Computed values

formula & case & theory & remark & thermochemical threshold energy at 0 K [eV] \\
\hline
N⁺ + CF3C⁻ ion-pair channel of gas-phase CF3CN under electron impact & parent molecule: trifluoroacetonitrile & PBE0-D3(BJ)//ωB97X-D3(BJ) & not checked against measurements & 21.26 \\